vanadium adatom on cobalt (0001) by RPBE (remark: functionals disagree on its spin) => d(ad–Co), shortest, most stable site 2.24 Å, h<sub>ad</sub> at the global-minimum site (zero at the clean surface's outermost atom) 1.68 Å, Bader charge at the most stable site 0.67 e, adatom spin moment magnitude (Hirshfeld) at the preferred adsorption site 2.17 μ_B, energy of the hcp hollow relative to the fcc hollow -0.195 eV